Calculated properties

Crystal  Space group  System  Functional  Result
Zr3Po3I2Cl12  P2  -  rev-vdW-DF2  magnetic moment per atom 0.00 μB/atom
CsBaSb  Pnma  -  r2SCAN+rVV10  cell volume per atom 47.2 A^3/atom
Mg3AlN3  R3m  compare: mixture  DFT-PBEsol  electronic band gap from the PBE functional revised for solids (PBEsol) 1.93 eV
K3NaCl4  Pm-3m  -  DFT-r2SCAN  cell volume per atom 29.3 A^3/atom